monoclinic hafnium dioxide (space group P2₁/c), Li substitutional on Hf, μ_tot(q = +2) = 3 μB, μ_tot(q = +1) = 2 μB; DD-r²SCAN (remark: the same atoms are lower as another defect; the spin is unsure; such values missed their lab check); effective phonon frequency ħΩ for charge state +2 in the +2/+1 configuration coordinate diagram: 26 meV; Franck–Condon energy EFC in final charge state +1, from the ground-state geometry of initial charge state +2: 1.36 eV; mean number of phonons emitted (Huang–Rhys factor) on relaxing in charge state +1 from the charge +2 geometry: 41; effective phonon frequency ħΩ for charge state +1 in the +2/+1 configuration coordinate diagram: 29 meV; PL band width W(0 K) for electron capture by the +2 state: 0.55 eV